Calculated properties

formula & symmetry & system & method & result \\
\hline
corundum-type Nb2Mg4O9 & - & O interstitial & r2SCAN with HSE06 band edges & (0/2-) charge transition level above the VBM 2.94 eV; (0/2-) charge transition level below the CBM 2.33 eV \\
BeZn3S4 & I-42m, #121 & Li atom occupying a Be lattice site & DD-RSH-CAM & (1+/1-) charge transition level above the VBM 0.69 eV; (1+/1-) charge transition level below the CBM 3.99 eV \\